{"formula": "YScP2", "sg": "P4/mmm", "xc": "GGA-PBEsol", "mean atomic volume [A^3/atom]": 20}
{"formula": "downeyite (selenious anhydride)", "case": "[110]–[001] shear strain: +2.25%", "xc": "HSE06+D3(BJ)", "remark": "without LO-TO splitting", "ω_max(Γ) [cm^-1]": 972}
{"formula": "Hf2ZrTi3N6", "sg": "C2/m", "case": "under 3 GPa", "xc": "GGA-PBEsol", "wavenumber of the lowest-lying optical phonon at the Brillouin zone centre (negative if imaginary) [cm^-1]": 105.5}
{"formula": "Ta2Mo3", "sg": "R-3m", "case": "constrained to the V2Mo3 lattice", "xc": "r²SCAN", "mean nearest-neighbor separation [Å]": 2.637, "mean bond length between the Ta site and its 14 nearest neighbours [Å]": 2.844}
{"formula": "In3Al2GaSb6", "sg": "P31m", "case": "(0001) plane strained biaxially by +1.5%", "xc": "GGA-PBEsol", "remark": "without LO-TO splitting", "ω_max(Γ) [cm^-1]": 291}
{"formula": "Ca3PIBr2", "sg": "P4/mmm", "xc": "r2SCAN+D3(BJ)+SOC", "electron band mass [mₑ]": 0.37}
{"formula": "elemental phosphorus (P)", "sg": "P2/m", "case": "uniaxial strain ε = +0.5% along [010]", "xc": "rVV10", "wavenumber of the lowest-lying optical phonon at the Brillouin zone centre (negative if imaginary) [cm^-1]": 145.1}
{"formula": "Fe3GaSb2", "sg": "P6/mmm", "xc": "BEEF-vdW", "mean atomic volume [A^3/atom]": 17}
{"formula": "SrCaBi4O8", "sg": "Cm", "case": "(100) plane strained biaxially by +1.2%", "xc": "rVV10", "wavenumber of the lowest-lying optical phonon at the Brillouin zone centre (negative if imaginary) [cm^-1]": 34.99}
{"formula": "Mg4InGaSb2N8", "sg": "Pm", "xc": "HSE", "remark": "doubtful: it includes the strain energy of another functional's geometry", "energy relative to the composition-weighted average of Mg2InSbN4 and Mg2GaSbN4 in their Pmn21 forms [meV/atom]": 8.438}
{"formula": "Mg3Zn2O5", "sg": "I4/mmm", "case": "under 12 GPa", "xc": "r²SCAN", "mean atomic volume [A^3/atom]": 9}
{"formula": "Al3GaC2O2", "sg": "Fmm2", "xc": "HSE", "calculated VBM–CBM gap [eV]": 1.9}